Al substituting for Zn (6-fold site) in ZrNiZn3 in P-1 (1 in 18) was studied in DFT-PBEsol, where its DOS within ~0.4 eV of EF equals 0.533 states/eV per atom.

N substituting for C in Nb2GaC MAX phase in P63/mmc (1 in 8) was studied in r2SCAN+D3(BJ), where its DOS within ~0.4 eV of EF equals 0.385 states/eV per atom.

The neutral point defect V_{Cr} in ScWCr4 in F-43m (24-atom cell) was studied in r2SCAN-L, where its DOS within ~0.4 eV of EF equals 0.847 states/eV per atom.

Within DFT-PBEsol, Sn2Ge5C in Pm is found to have a DOS within ~0.4 eV of EF of 0.188 states/eV per atom.

The neutral point defect V_{Ta} (site 1 of 2) in Ta2Sn3SSe9 in P3m1 (45-atom cell) was studied in rev-vdW-DF2, where its DOS within ~0.4 eV of EF equals 0.315 states/eV per atom.

Y2ScZr3N6 in C2/m was studied in r2SCAN+SOC, where its DOS within ~0.4 eV of EF equals 0.248 states/eV per atom.

As measured, BiMnO3 (monoclinic perovskite, C2) has an ordered moment of 3.2 μB (for Mn, 20 K, neutron powder diffraction). Within DFT-PBEsol, BiMnO3 in Pnma is found to have a DOS within ~0.4 eV of EF of 0.189 states/eV per atom, a spin polarisation near the Fermi level of 55.49 % and a largest local spin magnetic moment μ_spin of 3.414 μ_B.

Within DFT (r2SCAN), the point defect Rb_{Cs} in Cs2TaBr2I4 in C2/m (1 in 8) is found to have a DOS within ~0.4 eV of EF of 0.710 states/eV per atom.

In substituting for Fe in L10 NiFe in P4/mmm (1 in 16) was studied in BEEF-vdW, where its DOS within ~0.4 eV of EF equals 0.746 states/eV per atom, its spin polarisation near the Fermi level equals -51.60 %, its total spin moment per cell equals 49.07 μ_B and its largest local spin magnetic moment μ_spin equals 2.699 μ_B.

In2PSb in P-3m1 was studied in r2SCAN+D3(BJ), where its DOS within ~0.4 eV of EF equals 0.378 states/eV per atom.

rock salt GaTe in Fm-3m was studied in r2SCAN-L, where its DOS within ~0.4 eV of EF equals 0.406 states/eV per atom.

HfB2 in P-3m1 was studied in rev-vdW-DF2, where its DOS within ~0.4 eV of EF equals 0.092 states/eV per atom.